Computed values

[RPBE on rescaled rev-vdW-DF2 geometries] N out-diffusion at the (0001) face of ferromagnetic cobalt, the most weakly bound atom of an adsorbed layer of 10.5 N atoms/nm² (5 per cell), with the others left on the surface, from its most stable site 2.15 to 4.3 Å deep to that up to 2.15 Å deep (remark: not checked against measurements): E_a (overall, without ZPE) = 1.18 eV
[rev-vdW-DF2//r2SCAN+rVV10] hydroxylated wurtzite ZnO(0001), with 5.6 bridging OH per nm², reaction O-H* + In(acac)3 → O-In(acac)2* + Hacac (first ligand exchange), 1.08 nm² cell (remark: r2SCAN+rVV10 missed its lab check on barriers; a higher saddle may lie on the way; the polar slab has an unscreened field): overall energy barrier including desorption (largest rise from any state to a later one) = 1.65 eV
[BEEF-vdW on rescaled rev-vdW-DF2 geometries] outward hopping of F atoms at the Al-terminated (001) facet of θ-CuAl2, the most weakly bound atom of an adsorbed layer of 9.6 F atoms/nm² (7 per cell), with the others left on the surface, from its most stable site 2.15 to 5 Å deep to that up to 2.15 Å deep (remark: not checked against measurements; the layer reconstructs the surface, and other reconstructions may be lower; a whole plane shifted sideways, so it may depend on the slab's size; the saddle leads to a state with a displaced host atom): E_a (overall, without ZPE) = 0.42 eV
[BEEF-vdW on rescaled rev-vdW-DF2 geometries] outward diffusion of O at the Al-terminated γ-TiAl(110) surface, indices of the four-atom cell, the most weakly bound atom of an adsorbed layer of 10.2 O atoms/nm² (7 per cell), with the others left on the surface, from its most stable site 2.15 to 5 Å deep to that up to 2.15 Å deep (remark: not checked against measurements): E_a (overall, without ZPE) = 0.87 eV